Calculated properties

[HSE06 hybrid DFT] tin(II) sulfide (Pm-3m): density of states N(E) averaged over approximately E_F ± 0.2 eV = 0.402 states/eV per atom, Fermi velocity averaged over the Fermi surface = 6.313 10⁵ m/s
[DFT (PBEsol)] IrCr₂ (Cmcm), +1.5% biaxial strain in the (001) plane (remark: doubtful: the average over energy may be far from the value at the Fermi level itself, and can even change the other way): density of states N(E) averaged over approximately E_F ± 0.2 eV = 1.172 states/eV per atom
[r2SCAN meta-GGA] Nb₃B₄ (Immm), +1.5% shear strain between [010] and [100]: density of states N(E) averaged over approximately E_F ± 0.2 eV = 0.278 states/eV per atom, energy difference ΔE with respect to the unstrained lattice = 1.851 meV atom⁻¹, τ_shear = 3.786 GPa
[optB88-vdW] MnNa₂S₂ (Ibam), on the lattice of Na2CoS2: density of states N(E) averaged over approximately E_F ± 0.2 eV = 0.345 states/eV per atom, spin polarization around the Fermi energy = 26.55 %, highest spin magnetic moment among all atomic sites = 3.966 μ_B